Cr at the bcc-Mo Σ17 (530)[001] symmetric tilt grain boundary, 1 solute atom per 0.87 nm² / RPBE (remark: only its sign in r2SCAN was checked against measurements) / effect of solute on work of separation, per solute atom, Rice-Wang (positive = cohesion-enhancing, negative = embrittling), without solute rearrangement to other surface sites: 0.29 eV
nickel at the coincidence-lattice interface of ruthenium (0001) with the nitrogen-terminated (111) face of TiN, solute coverage 1 atom per 1.01 nm², 16:13 coincidence cell, 13.9° rotation, TiN strained 0.3% and 0.3% / RPBE (remark: the same calculation in r2SCAN missed its lab check; an idealized interface, with no sites tried inside the TiN) / Rice-Wang change in cleavage work per impurity atom (negative when embrittling), impurity left on the Ru side of the cleaved interface: 0.05 eV
W_Al substitution at the CSL Σ7 (321)[-111] symmetric tilt boundary in NiAl (CsCl structure), 1 solute atom per 0.92 nm² / RPBE (remark: not checked against measurements) / change in Griffith work of interfacial separation per solute atom (Rice-Wang, negative if embrittling), solute at the energetically preferred site on either fracture surface: 0.07 eV
Pb at the Mo(001)/TiN(001) coincidence interface, solute coverage 1 atom per 0.79 nm², 8:9 coincidence cell, 45° rotation, TiN strained -0.7% and -0.7% / RPBE (remark: the same calculation in r2SCAN missed its lab check; an idealized interface, with no sites tried inside the TiN) / free-surface minus interface segregation energy per solute atom (Rice-Wang, negative = embrittling), with the solute on the TiN fracture surface: 0.11 eV